At the rev-vdW-DF2 level, monoclinic WSeTe in #8 (remark: doubtful: two programs disagree under rev-vdW-DF2) shows a total-energy difference E − E(ordered C2/m) of 51.06 meV/atom. According to GGA-PBEsol, triclinic Ba2OHI in #1 (remark: doubtful: it relaxed to a cell whose proportions differ from the given one's by over 8%) has a total-energy difference E − E(ordered C2/m) of 45.39 meV/atom. At the r²SCAN level, orthorhombic In2BiSe in #74 (remark: doubtful) shows a total-energy difference E − E(ordered C2/m) of 26.34 meV/atom. According to r²SCAN, Sc2InGa2N5 in P-1 (P-1 order with 56% unlike pairs) (remark: doubtful: it includes the strain energy of another functional's geometry) has a total-energy difference E − E(ordered C2/m) of -0.890 meV/atom. At the vdW-DF2 level, monoclinic K3Ag2AuAs2 in #13 (remark: doubtful: it includes the strain energy of another functional's geometry) shows a total-energy difference E − E(ordered C2/m) of 0.476 meV/atom. According to r²SCAN, monoclinic HfTiSe4 in #8 (remark: doubtful: it includes the strain energy of another functional's geometry) has a total-energy difference E − E(ordered C2/m) of 0.213 meV/atom. At the optB88-vdW level, triclinic Ba4Cu2Au in #1 (P1-type ordering) (remark: doubtful: it includes the strain energy of another functional's geometry) shows a total-energy difference E − E(ordered C2/m) of -1.722 meV/atom. At the r2SCAN+D3(BJ) level, monoclinic CdClI in #8 (ordered Cm structure with 50% unlike-atom pairs) shows a total-energy difference E − E(ordered C2/m) of 35.54 meV/atom. According to r²SCAN, triclinic Rb2BaZn2S4 in #2 (ordered P-1 structure with 25% unlike-atom pairs) has a total-energy difference E − E(ordered C2/m) of 57.46 meV/atom. At the HSE level, SrCaSe4 in P4/mmm (remark: doubtful: it includes the strain energy of another functional's geometry) shows a total-energy difference E − E(ordered C2/m) of 5.843 meV/atom.